TaNCl2* → TaNCl* + Cl* on the N-terminated ε-TaN(10-11) surface
functional: rev-vdW-DF2
remark: this method missed its lab check; no saddle, as the path falls straight to the products
top of the proposed energy profile, referenced to the adsorbed reactant: 0.35 eV

MoOF2* → MoOF* + F* on Mo(321)
functional: rev-vdW-DF2
remark: this method missed its lab check; no saddle was found on the path
top of the proposed energy profile, referenced to the adsorbed reactant: 0.16 eV

dissociation step *AlH2(CH3) → *AlH2 + *CH3 on the (110) facet of CoAl terminated by both Al and Co
functional: optB88-vdW//rev-vdW-DF2
remark: the same calculation in rev-vdW-DF2 missed its lab check; no saddle, as the path falls straight to the products
top of the proposed energy profile, referenced to the adsorbed reactant: 1.09 eV
top of the proposed energy profile, with the gas-phase reactant as the zero of energy: -2.41 eV

Rh(CH2CHCH2)3* → Rh(CH2CHCH2)2* + CH2CHCH2* on NH-precovered Rh(111) (5.7 NH/nm²), cell cross-section 1.57 nm^2
functional: optB88-vdW//rev-vdW-DF2
remark: the same calculation in rev-vdW-DF2 missed its lab check on clean surfaces' barriers; no saddle, and the path may rise further
top of the proposed energy profile, referenced to the adsorbed reactant: 0.90 eV